Simulation summary

crystal  symmetry  system  functional  result
SiGeN2O  Cm, no. 8  1/1 superlattice  PBE  mean atomic volume 13 Å³ per atom
LaYNi2C4  Pmm2, no. 25  1/1 superlattice  PET-OMat-S (machine-learned potential)  Hill shear modulus 73.44 GPa; VRH Young's modulus 188.5 GPa; Poisson's ratio (Voigt–Reuss–Hill average) 0.283; polycrystalline longitudinal elastic wave velocity vl 6.245 km s⁻¹; polycrystalline transverse sound velocity 3.435 km s⁻¹; Debye temperature from elastic constants 483.4 K
Ni2MnFe  P-6m2, no. 187  1/1 superlattice  MEAM (force field)  mean atomic volume 12 Å³ per atom
BiAsSe2Te  -  ultrathin sheet, parallel bilayer, Te-on-Bi stacking  HSEsol  calculated minimum direct band gap 0.832 eV
zirconium nitride bromide  -  ultrathin sheet  LDA  electron affinity 4.9 eV
InGaAl2N4  Pm, no. 6  1/1 superlattice  PBE  mean atomic volume 12 Å³ per atom
CsRbO2  Pmmn, no. 59  3/3 superlattice  MACE-MPA-0+D3(BJ) (machine-learned potential)  heat of formation -1.2 eV atom⁻¹
zirconium nitride  P63/mmc, no. 194  -  LDA  DOS near EF (about ±0.4 eV) 0.300 states/eV per atom